Computed values

We ran PBEsol on Sn4SbAs2 in Fmm2, orthorhombic and found that its volume is 30 Å³/atom. We ran LDA on Cu3Ag3Co2 in Amm2, orthorhombic (remark: doubtful: it includes the strain energy of another functional's geometry) and found that its formation energy is 0.3 eV/atom. When WZnPb2O6 in I4/m, tetragonal (at 6 GPa) is calculated with HSE06, the calculated band gap is 3.4 eV. When rutile VO2 (+3% shear strain between [001] and [100]) is calculated with HSE06, the net magnetic moment is 0.3 μB/atom. When Cu9Mn2Sb in P4/mmm, tetragonal (at 4.5 GPa) is calculated with LDA, the net magnetic moment is 0.7 μB/atom. We ran TASK on NiAs-type PdTe (+1.12% shear strain between [1-100] and [0001]) and found that its density of states within about 0.2 eV of the Fermi level is 0.484 states/eV per atom and its mean Fermi velocity is 6.126 10⁵ m/s. We ran rVV10 on Ni2VTe6 in C2/m, monoclinic (at 3 GPa) and found that its volume is 24 Å³/atom. We ran LAK on BiBa2KO5 in Immm, orthorhombic (-1% biaxial strain in the (010) plane) and found that its mean electron effective mass is 0.74 m_e.